First-principles data

Calculations on Ta on Hf's site next to Y on Hf's site in monoclinic HfO2 (space group P21/c) (charge +1, spin 1/2, about C1 symmetry, nucleus: Y with 7 O at 2.16 to 2.37 Å, part of the defect, 2.37 Å from the atom with the most spin) with HSE06 yield a Voronoi atomic spin population ρ of -0.004 electrons, a l = 0 projected spin population in the atom's PAW sphere of -0.001 electrons, an integrated p spin density inside the atomic PAW sphere of -0.002 electrons and a Nd↑ − Nd↓ in the atom's PAW sphere of -0.005 electrons.
With PBEsol on HSE06 geometries, we obtain for B_C-Be_Si in 4H-SiC (space group P6₃mc) (4H polytype, charge 0, spin 1/2, on the hexagonal site of Si and the quasi-cubic site of C, about Cs symmetry, nucleus: Si with 4 C at 1.86 to 1.90 Å, 3.68 Å from the atom with the most spin, mean of 2 alike) (remark: this charge is never the stable one; probably depends on the cell's size) a Voronoi atomic spin population ρ of 0.003 electrons.